{"formula": "SrNa2SiTe4", "sg": "I-42m", "xc": "LDA", "remark": "doubtful: it includes the strain energy of another functional's geometry", "formation energy per atom [eV per atom]": -0.76}
{"formula": "Cd4MgSe5", "sg": "I-4m2", "xc": "r2SCAN+D4", "remark": "doubtful: it includes the strain energy of another functional's geometry", "formation energy per atom [eV per atom]": -0.88}
{"formula": "MgAuAl", "sg": "Cmcm", "xc": "optB88-vdW", "remark": "doubtful: it includes the strain energy of another functional's geometry", "formation energy per atom [eV per atom]": -0.44}
{"formula": "TiHfS4", "sg": "C2/c", "xc": "SCAN+rVV10", "formation energy per atom [eV per atom]": -1.69}